DFT results

a free-standing (100) film of 8 cation layers cut from tetragonal (P42/nmc) Hf0.5Zr0.5O2, indexed on a 3.6 × 3.6 × 5.2 Å cell, Hf and Zr in alternate planes, with 1 HF taken up on each face per 37 Å² cell by r2SCAN+rVV10 (remark: not checked against measurements; it may have no barrier to the lower form; sensitive to the arrangement of H; only metastable; the k-mesh can miss a band edge) -> ionisation energy (mean of both faces) 7.54 eV, electron affinity (mean of both faces) 2.92 eV, calculated band gap (counting any surface states) 4.62 eV